DFT results

Q: What does r²SCAN give for Cs2CO3 (P6_3/mcm, hexagonal) (fixed Tl2CO3 cell)?
A: The hole effective mass m_h* harmonically averaged over directions is 1.286 mₑ.

Q: What does PBEsol give for Sc2GaAlN4 (Imm2, orthorhombic)?
A: The unit-cell edge length a is 4.361 Å, the b is 4.370 Å, the unit cell dimension c is 17.10 Å, the mass density is 4.946 g cm⁻³ and the average nearest-neighbor distance ⟨d_NN⟩ is 2.083 Å.

Q: What does vdW-DF-cx give for KTlAl2H8 (Cmmm)?
A: The E_form is -0.12 eV per atom.

Q: What does PBE give for BAlN2 (P-4m2, tetragonal)?
A: The unit-cell edge length a is 2.813 Å, the unit cell dimension c is 4.142 Å, the mass density is 3.334 g cm⁻³ and the average nearest-neighbor distance ⟨d_NN⟩ is 1.703 Å.

Task: estimate the LDA result for a sheet of SnGeSb4Te8.
Answer: calculated E_g 0.46 eV

Task: estimate the WC result for WPt (Pmma, orthorhombic) (fixed WAg cell).
Answer: calculated E_g 0.00 eV

Task: estimate the PET-MAD-S 1.6+D3(BJ) (machine-learned potential) result for InTe (P63/mmc) (-1.2% biaxial strain in the (0001) plane) (remark: without LO-TO splitting).
Answer: maximum zone-center phonon frequency (no LO-TO splitting) 212 cm^-1

Q: What does PBEsol give for CdTe (P63/mmc)?
A: The DOS near E_F (about ±0.2 eV) is 0.221 states/eV per atom and the average Fermi velocity is 4.567 10⁵ m/s.

Q: What does WC give for Ta3Nb2C5 (C2/m, monoclinic)?
A: The DOS near E_F (about ±0.2 eV) is 0.344 states/eV per atom.

Q: What does PBEsol give for Pt4AgPdSn2 (R3m, rhombohedral)?
A: The DOS near E_F (about ±0.2 eV) is 0.404 states/eV per atom.

Q: What does LDA give for La4Al3FeO12 (Im-3m) (-1.2% biaxial strain in the (001) plane)?
A: The calculated E_g is 0.57 eV.

Q: What does PET-OMAD-S (machine-learned potential) give for 3C-SiC (F-43m) (remark: doubtful: it includes the strain energy of another functional's geometry)?
A: The E_form is -0.27 eV per atom.
When it is measured, the formation enthalpy is -65.3 kJ/mol (β, cubic, 298 K).